First-principles data

r2SCAN+rVV10 run on hydrogenated amorphous silicon nitride (SiN:H) with 20% H (modelled as Si44N62H26), one CH4 molecule, at one cell's lowest site, centred 1.91 Å from the nearest atom of the undisturbed glass, closest contact H to H 1.91 Å (remark: not checked against measurements; the glass is a bond-switching model) finished: solution energy (from the free gas, negative if bound) = 0.49 eV, zero-point correction to the solution energy = 0.12 eV
r2SCAN on r2SCAN+rVV10 geometries run on Si4O5N2 glass, one triplet O2 molecule, at the minimum-energy site of one simulation cell, centre 2.97 Å from the closest atom of the guest-free glass, closest contact O···O = 2.94 Å (remark: not checked against measurements; a learned potential made the glass; the search can miss sites where the gas takes an electron or reacts) finished: solution energy (from the free gas, negative if bound) = -0.09 eV
rev-vdW-DF2 on r2SCAN+rVV10 geometries run on hydrogenated amorphous silicon carbonitride (a-SiCN:H, 21 at.% H, Si46N32C26H28 cell), one N2 molecule, lowest-energy site in one cell, centered 2.36 Å from the nearest atom of the pristine glass, shortest contact N–H 2.20 Å (remark: not checked against measurements; the glass is a bond-switching model; for the intact gas, which may also react with the glass) finished: solution energy (from the free gas, negative if bound) = -0.24 eV
r2SCAN+rVV10 run on hydrogenated amorphous silicon carbonitride (SiCN:H) with 39% H (modelled as Si36N22C28H54), one N2 molecule, at one cell's lowest site, centred 2.2 Å from the nearest atom of the undisturbed glass, closest contact N to H 2.47 Å (remark: not checked against measurements; the glass is a bond-switching model) finished: solution energy (from the free gas, negative if bound) = -0.11 eV, zero-point correction to the solution energy = 0.03 eV
r2SCAN+rVV10 on rescaled r2SCAN geometries run on Ru (space group No. 194), one nitrogen atom captured by a single vacancy, N neighboring 3 Ru, incl. vacancy formation, μ_N from N2(g) (remark: not checked against measurements) finished: solution energy (without zero-point energy) = 3.39 eV, solution energy (with zero-point energy from r2SCAN) = 3.41 eV
PBEsol on r2SCAN geometries run on Al3Sc (space group No. 221), substitutional Au on the Al site, element-rich limits at μi = μi(pure element) or where a vacancy formation energy reaches zero, other compounds neglected (remark: not checked against measurements) finished: solution energy (Al-rich, Au from bulk Au) = -0.78 eV, solution energy (Sc-rich, Au from bulk Au) = -1.41 eV
RPBE on rescaled r2SCAN geometries run on NiAl (space group No. 221), N interstitial defect, lowest-energy site, N referenced to NH3 with H2 as by-product (remark: not checked against measurements) finished: solution energy (without zero-point energy) = 2.67 eV, solution energy (with zero-point energy from r2SCAN) = 2.26 eV
r2SCAN+rVV10 on r2SCAN geometries run on an extra In atom in amorphous sp²-bonded BN, charge +1, Fermi level at mid-gap, mean over cells' lowest sites (remark: not checked against measurements; the glass is a bond-switching model; the glass settled further in some cells) finished: solution energy (against bulk In) = 0.24 eV, solution energy (against a free In atom) = -2.40 eV